Fe₆AlGe (P-6m2), FM state; optB88-vdW; density of states within about 0.2 eV of the Fermi level 0.672 states/eV per atom; spin polarisation near the Fermi level -20.39 %; largest spin moment on one atom 2.124 μB